Compound; Symmetry; Case; Method; Remark; Result; measured
Cr2Nb3N5; P-6m2; -; PET-OMat-S (machine-learned potential); -; "Voigt–Reuss–Hill shear modulus 156.4 GPa; VRH Young's modulus 391.3 GPa; elastic stiffness constant C11 478.1 GPa; elastic stiffness constant C12 132.1 GPa; elastic stiffness constant C13 116.7 GPa; elastic stiffness constant C33 692.2 GPa"; -
BaSrOS; P4/mmm; -; DFT-PBE; doubtful; electron band mass 0.43 m_0; -
In2PAs; Pm; Pm-ordered, unlike-pair fraction 44%; TPSS; doubtful: it includes the strain energy of another functional's geometry; E_form -0.19 eV atom⁻¹; -
Hf3Sn3N8; R-3m; -; DFT-PBEsol; -; electron band mass 0.50 m_0; -
fcc Pb; -; -; DFT-PBEsol; -; elastic stiffness constant C44 19.95 GPa; C44 = 14.98 GPa (fcc, single crystal, 296 K)
beta-Sn3N4; -; -; HSEsol; -; computed minimum direct energy gap 1.307 eV; Sn3N4 (γ, spinel, Fd-3m): band gap = 1.55 eV
Fe3Co3Si2; R3m; (0001) in-plane biaxial strain of +1%, no out-of-plane cell relaxation; DFT (LDA); -; "density of electronic states g(E) within roughly 0.2 eV on either side of the Fermi level 0.770 states/eV per atom; spin polarisation in the vicinity of the Fermi level -33.45 %; largest atomic spin magnetic moment 2.521 Bohr magnetons; energy relative to the unstrained structure 3.621 meV/atom; average in-plane normal stress (+ tensile, − compressive) 5.818 GPa"; -
LiCdF3; Pm-3m; -; GW (G0W0 from PBE); -; computed bandgap 5.43 eV; -
TaNb2VO10; Pm; -; PET-OMAD-S (machine-learned potential); -; volume 13.1 A^3/atom; -
Sn2GeSiO8; I-4; -; DFT-PBE; -; E_form -1.77 eV atom⁻¹; -
Ti3SiSe8; C2/m; (100) biaxial strain, ε = -2.4%; GFN1-xTB (tight binding); -; volume 18.4 A^3/atom; -
IrCo3Si4; R3; -; GFN1-xTB (tight binding); -; volume 12.4 A^3/atom; -